crystal & case & functional & remark & ²H quadrupole coupling constant C_Q [MHz] & asymmetry parameter η of the electric field gradient tensor \\
\hline
low-density amorphous structure of InGaZnO4 at 5.53 grams per cubic centimetre & H atom (of a hydroxyl; nearest O at 1.000 and 1.62 Å; its O has Ga at 1.94 Å (which has 4 O), Zn at 1.98 Å (4 O)) at interstitial H (charge -1; as a hydroxyl; nearest metals Ga at 2.3 Å, Zn at 2.4 Å, Zn at 2.7 Å, Ga at 2.8 Å and In at 2.9 Å) & HSE06 on r²SCAN geometries & such values missed their lab check, which had only other elements; a learned potential made the glass; metals trap two of the electrons, and in HSE06 such forms are almost never as stable as charge +1 & 0.190 & 0.17 \\